{"formula": "PbSiGe2", "sg": "P3m1", "case": "+1.5% biaxial strain in the (0001) plane", "xc": "PET-MAD-S 1.6 (machine-learned potential)", "average volume per atom [A^3/atom]": 27.0}